DFT (r2SCAN) run on BN in F-43m, interstitial Ti, neutral finished: distance from Ti to N (the 4th to 6th nearest N) = 2.07 Å, stretching force constant between Ti and N (the 4th to 6th nearest N) = 12.0 eV/Å²